- AgCl (No. 194): DFT-r2SCAN G-modulus 3 GPa, Young's modulus E 10 GPa; vs measured: AgCl (Fm-3m): Young's modulus = 20 GPa; AgCl (rocksalt, Fm-3m): shear modulus = 8.1 GPa
- Y4SiSe3 (No. 166): DFT-PBEsol G-modulus 45 GPa, Young's modulus E 112 GPa
- Ti2Be3Ge (No. 194): DFT-r2SCAN G-modulus 94 GPa, Young's modulus E 229 GPa
- Si2P2S (Imm2): DFT-r2SCAN G-modulus 37 GPa, Young's modulus E 89 GPa
- HfTaCP (No. 160): DFT-r2SCAN G-modulus 154 GPa, Young's modulus E 375 GPa
- Sn5Ge (No. 68): DFT-r2SCAN G-modulus 25 GPa, Young's modulus E 64 GPa
- high-pressure orthorhombic FeP4: DFT-r2SCAN G-modulus 131 GPa, Young's modulus E 303 GPa
- AlHf4N5 (No. 156): DFT-r2SCAN G-modulus 136 GPa, Young's modulus E 346 GPa
- Ta3W2B12 (No. 191): DFT-r2SCAN G-modulus 237 GPa, Young's modulus E 564 GPa
- SrAg2SiSe4 (No. 23): DFT-r2SCAN G-modulus 16 GPa, Young's modulus E 42 GPa
- Nb2V4O9 (No. 165): r²SCAN+U G-modulus 62 GPa, Young's modulus E 167 GPa
- V4CN3 (No. 187): DFT-r2SCAN G-modulus 239 GPa, Young's modulus E 580 GPa